{"compound": "Co2HfSi2", "space_group": "I4/mmm", "system": "Re substituting for Si, 1 in 10", "method": "GGA-PBEsol", "substitution energy [eV]": 3.50}
{"compound": "CoPt2Ni4", "space_group": "C2/m", "system": "(100) surface, 8.4 Å film", "method": "GGA-PBEsol", "surface energy [J/m2]": 2.39}
{"compound": "Zr7TiN8", "space_group": "P4/mmm", "system": "neutral Zr vacancy (site 1 of 3), 32-atom simulation cell, with respect to the elemental phases", "method": "GGA-PBEsol", "remark": "doubtful", "formation energy [eV]": 3.84}
{"compound": "MgLa2Cu3Zn4", "space_group": "P-4m2", "system": "neutral Cu vacancy (5-fold site), calculated in a cell of 30 atoms", "method": "DFT-LDA", "remark": "doubtful: the cells may differ in a second way, such as a distortion that only some of them made, so their differences needn't come from the stated change", "density of states within about 0.4 eV of the Fermi level [states/eV per atom]": 0.676}
{"compound": "AgZn2BO4 (100) surface", "space_group": "I-42m", "system": "film thickness 7.1 Å", "method": "DFT-LDA", "electron affinity [eV]": 6.08}
{"compound": "AgInBi", "space_group": "Immm", "system": "(100) surface, 6.2 Å film", "method": "GGA-PBEsol", "remark": "doubtful", "density of states within about 0.2 eV of the Fermi level [states/eV per atom]": 0.502}
{"compound": "Hf9In2Al", "space_group": "P4/mmm", "system": "neutral antisite Al on the In sublattice, 24-atom simulation cell, with respect to the elemental phases", "method": "GGA-PBEsol", "formation energy [eV]": -0.21}
{"compound": "PtPdSi (010) surface", "space_group": "Amm2", "system": "film thickness 14.9 Å", "method": "GGA-PBEsol", "density of states within about 0.2 eV of the Fermi level [states/eV per atom]": 0.270}